Computed values

crystal; symmetry; system; functional; remark; specific surface energy [J/m^2]
MnRh2Ga; Fm-3m; (110) surface, 4.2 Å film; PBEsol; -; 2.12
MgCd2S3; P-3m1; (10-10) surface, 9.8 Å film; HSE06; -; 0.91
intermetallic SrSn4; Cmcm; (110) face, slab thickness = 13.7 Å; PET-MAD-S 1.6 (machine-learned potential); -; 0.50
zirconium nitride Zr2N; P-3m1; (10-10) face, slab thickness = 14.1 Å; LDA; doubtful: it includes the strain energy of another functional's geometry; 2.66
palladium titanium germanide PdTi2Ge2; P4/mbm; (100) face, slab thickness = 6.4 Å; optB88-vdW; doubtful: it includes the strain energy of another functional's geometry; 1.78
CoNi3; P-6m2; (11-20) surface, 3.7 Å film; EAM (force field); -; 2.12
strontium copper cobalt fluoride SrCuCo2F8; Cmmm; (010) face, slab thickness = 10.8 Å; PBEsol; doubtful: the cell isn't fully relaxed; 0.30
SrZnGa; P63/mmc; (11-20) surface, 4.5 Å film; PBEsol; -; 0.88
intermetallic TiNb2Ru3; P-3m1; (10-10) face, slab thickness = 15.2 Å; HSE06; doubtful: it includes the strain energy of another functional's geometry; 2.34
intermetallic TiMnRhCo; F-43m; (110) face, slab thickness = 6.3 Å; MACE-MPA-0 (machine-learned potential); -; 1.94
strontium scandium silver telluride SrScAgTe3; P2_1/m; (010) face, slab thickness = 8.5 Å; HSE06; -; 0.47
Ca6Pt5Ag; Cmmm; (010) surface, 14.6 Å film; PBEsol; -; 0.84
GaSb (gallium antimonide); P4_2/mnm; (001) face, slab thickness = 8.7 Å; LAK; doubtful: it includes the strain energy of another functional's geometry; 0.45
Ta3TiC2Sn2; P3m1; (11-20) face, slab thickness = 8.0 Å; PBEsol; -; 2.25
perovskite-type cadmium metagermanate; -; (100) face, slab thickness = 10.6 Å; MACE-MPA-0 (machine-learned potential); doubtful: the cells may differ in a second way, such as a distortion that only some of them made, so their differences needn't come from the stated change; 0.59
mercury zinc sulfide HgZn2S3; R3m; (11-20) face, slab thickness = 5.8 Å; WC; doubtful: it includes the strain energy of another functional's geometry; 0.44